r²SCAN+rVV10 run on w-Al0.67Sc0.33N with 8.33% As on the anion sublattice, stress-free, Al32Sc16N44As4 SQS supercell, one configuration finished: effective CN of Al = 3.7, d_mean(Al), bond length = 1.913 Å, effective CN of Sc = 3.8, d_mean(Sc), bond length = 2.117 Å, effective CN of N = 3.8, d_mean(N), bond length = 1.950 Å
r²SCAN+rVV10 run on Zn/Ti co-substituted Al0.67Sc0.33N in the layered hexagonal phase, kept flat, with cation-site fractions of 2.08% and 2.08%, respectively, stress-free, Al30Sc16TiZnN48 SQS supercell, one configuration finished: effective CN of Al = 4.6, d_mean(Al), bond length = 1.975 Å, effective CN of Sc = 4.9, d_mean(Sc), bond length = 2.111 Å, effective CN of Zn = 4.3, d_mean(Zn), bond length = 2.091 Å
r²SCAN+rVV10 run on monoclinic P21/c ZrO2 with 12.5% cation-site Al doping and 3.12% of O sites vacant for charge compensation, in-plane cell vectors of the polar phase's (001) plane scaled by +2% biaxial strain, own orientation of lowest energy, one special quasi-random Zr28Al4O62 cell finished: effective CN of Al = 5.3, d_mean(Al), bond length = 1.908 Å, effective CN of Zr = 6.4, d_mean(Zr), bond length = 2.127 Å, effective CN of O = 3.2, d_mean(O), bond length = 2.094 Å
r²SCAN+rVV10 run on antipolar orthorhombic (Pbca) ZrO2 co-doped with 12.5 cat.% Al and 6.25 cat.% W, stress-free, Zr26Al4W2O64 SQS supercell, one configuration finished: effective CN of Al = 5.4, d_mean(Al), bond length = 1.964 Å, effective CN of Zr = 6.7, d_mean(Zr), bond length = 2.140 Å, effective CN of W = 6.3, d_mean(W), bond length = 1.964 Å
r²SCAN+rVV10 run on t-phase Hf0.5Zr0.5O2 (P42/nmc) doped with 6.25% Al (cation-site basis) and 3.12% F (anion-site basis), stress-free, Hf15Zr15Al2O62F2 SQS supercell, one configuration finished: effective CN of Al = 4.6, d_mean(Al), bond length = 1.859 Å, effective CN of Hf = 6.5, d_mean(Hf), bond length = 2.129 Å, effective CN of Zr = 6.5, d_mean(Zr), bond length = 2.139 Å
r²SCAN+rVV10 run on Mg/Si co-substituted AlN in the layered hexagonal phase, kept flat, with cation-site fractions of 16.7% and 16.7%, respectively, Al32Mg8Si8N48 SQS supercell, one configuration, coherent with wurtzite (0001) at -1% biaxial strain finished: effective CN of Al = 3.4, d_mean(Al), bond length = 1.803 Å, effective CN of Mg = 3.8, d_mean(Mg), bond length = 1.944 Å, effective CN of Si = 3.3, d_mean(Si), bond length = 1.700 Å
r²SCAN+rVV10 run on In/La co-substituted AlN in the layered hexagonal phase, kept flat, with cation-site fractions of 4.17% and 4.17%, respectively, stress-free, Al44In2La2N48 SQS supercell, one configuration finished: effective CN of Al = 4.4, d_mean(Al), bond length = 1.948 Å, effective CN of In = 4.8, d_mean(In), bond length = 2.158 Å, effective CN of La = 4.9, d_mean(La), bond length = 2.300 Å
r²SCAN+rVV10 run on tetragonal HfO2 (P42/nmc) whose cation sites are 3.12% Al and 3.12% Y and whose O sites are 1.56% vacant for charge compensation, stress-free, Hf30AlYO63 SQS supercell, one configuration (remark: the tetragonal cell is distorted, and is tetragonal only on average) finished: effective CN of Al = 4.0, d_mean(Al), bond length = 1.774 Å, effective CN of Hf = 6.5, d_mean(Hf), bond length = 2.128 Å, effective CN of Y = 7.5, d_mean(Y), bond length = 2.316 Å